Simulation summary

Calculations on ordered W0.875Mo0.125 [P4/mmm, no. 123] with r²SCAN yield a volume per atom of 16 Å³/atom.
With r2SCAN+rVV10, we obtain for the (1 0 0) face of SbS [P21/c, no. 14] a surface energy of 0.2 J m-2.
With RPBE, we obtain for the (1 1 -2) face of Ni3Pt7 [C2/m, no. 12] a RPBE adsorption energy of H of -0.38 eV, a ΔE_OH* (RPBE) of 0.43 eV and a RPBE adsorption energy difference ΔE_H − ΔE_OH of -0.81 eV.
Calculations on Zr4Co3Ni [Im-3m, no. 229] with r²SCAN yield a volume per atom of 16 Å³/atom.
With r²SCAN, we obtain for ScWB4 [Pbam] a bulk elastic modulus of 239 GPa.
With r²SCAN, we obtain for the (1 0 0) face of Sr24Hf5VO36 [P-1, no. 2] a surface energy of 1.0 J m-2.
With r²SCAN, we obtain for ScIr3B [Pm-3m, no. 221] a shear modulus G of 132 GPa and a modulus of elasticity in tension of 338 GPa.
With r2SCAN+rVV10, we obtain for the (1 1 -2) face of Ni4Pt5 [C2/m, no. 12] a surface energy of 2.2 J m-2.